{"formula": "Y5Ni2", "sg": "C2/c", "xc": "r2SCAN", "magnetic moment [μB per atom]": 0.00}
{"formula": "SmBr3", "sg": "Cmcm", "xc": "r²SCAN+rVV10", "remark": "4f moments left out", "magnetic moment [μB per atom]": 0.00}
{"formula": "BaGa2Te4", "sg": "Cccm", "xc": "r²SCAN+rVV10", "magnetic moment [μB per atom]": 0.00}
{"formula": "Ti7MoN8", "sg": "Cmmm", "xc": "r2SCAN", "magnetic moment [μB per atom]": 0.00}
{"formula": "GaGeSe", "sg": "R-3m", "xc": "HSE06+D3", "magnetic moment [μB per atom]": 0.00}
{"formula": "Co3Ge2", "sg": "Pnma", "xc": "PBEsol", "magnetic moment [μB per atom]": 0.00}
{"formula": "AlZr3N2", "sg": "P6_3/mmc", "xc": "r2SCAN", "magnetic moment [μB per atom]": 0.00}
{"formula": "AgScZrTiTe6", "sg": "P1", "xc": "r2SCAN", "magnetic moment [μB per atom]": 0.00}
{"formula": "CoSn2", "sg": "I4/mcm", "xc": "r2SCAN", "magnetic moment [μB per atom]": 0.00}
{"formula": "Ca8Sn2Te9", "sg": "R-3m", "xc": "r²SCANh", "magnetic moment [μB per atom]": 0.00}
{"formula": "Cs4TlPb2BiF12", "sg": "R-3", "xc": "PBE0", "magnetic moment [μB per atom]": 0.00}
{"formula": "spinel MgGa2O4", "xc": "r2SCAN", "magnetic moment [μB per atom]": 0.00}
{"formula": "Ti5TaBi2", "sg": "P4/mmm", "xc": "r2SCAN", "magnetic moment [μB per atom]": 0.00}
{"formula": "Y2MgCu2", "sg": "P4/mbm", "xc": "r2SCAN", "magnetic moment [μB per atom]": 0.00}
{"formula": "chalcostibite CuSbS2", "sg": "Pnma", "xc": "rev-vdW-DF2", "magnetic moment [μB per atom]": 0.00}
{"formula": "Y6TiV5O24", "sg": "I-4m2", "xc": "r²SCAN+U", "remark": "the magnetic order is undecided", "magnetic moment [μB per atom]": 0.03}
{"formula": "NaHf4Ta5C8Sb2", "sg": "R-3m", "xc": "r2SCAN", "magnetic moment [μB per atom]": 0.00}
{"formula": "Zn3Ga10As4Te12", "sg": "P-43n", "xc": "r²SCAN+rVV10", "magnetic moment [μB per atom]": 0.00}
{"formula": "Lu2Bi2Te2O9Cl2", "sg": "P1", "xc": "r²SCAN+U", "magnetic moment [μB per atom]": 0.00}
{"formula": "Al3O3N", "sg": "R-3m", "xc": "r2SCAN", "magnetic moment [μB per atom]": 0.00}
{"formula": "WSi2O6", "sg": "Pbcn", "xc": "r²SCAN+U", "magnetic moment [μB per atom]": 0.00}
{"formula": "Nb3VO10", "sg": "P-4", "xc": "r2SCAN", "magnetic moment [μB per atom]": 0.00}
{"formula": "Ba2IrSi3", "sg": "P6/mmm", "xc": "r2SCAN", "magnetic moment [μB per atom]": 0.00}
{"formula": "Pt14Te25", "sg": "Cm", "xc": "r²SCAN+D4", "magnetic moment [μB per atom]": 0.00}
{"formula": "NaBa2Y2Os6Si6", "sg": "I4/mmm", "xc": "r2SCAN", "magnetic moment [μB per atom]": 0.00}
{"formula": "ZnZr(PO4)2", "sg": "I-4m2", "xc": "r2SCAN", "magnetic moment [μB per atom]": 0.00}
{"formula": "RbTi5O8", "sg": "Cm", "xc": "r2SCAN", "remark": "the magnetic order is undecided", "magnetic moment [μB per atom]": 0.14}
{"formula": "BaLaHOF2", "sg": "P4mm", "xc": "r²SCAN+rVV10", "magnetic moment [μB per atom]": 0.00}
{"formula": "MoSn15Ge8Si8", "sg": "C2", "xc": "r2SCAN", "magnetic moment [μB per atom]": 0.00}
{"formula": "K2CuAlAs2", "sg": "Ibam", "xc": "r²SCAN+rVV10", "magnetic moment [μB per atom]": 0.00}
{"formula": "cubic antiperovskite Ca3SiO", "xc": "PBEsol", "magnetic moment [μB per atom]": 0.00}
{"formula": "Ag2MgBe3Al2Te8", "sg": "P1", "xc": "r²SCAN+rVV10", "magnetic moment [μB per atom]": 0.00}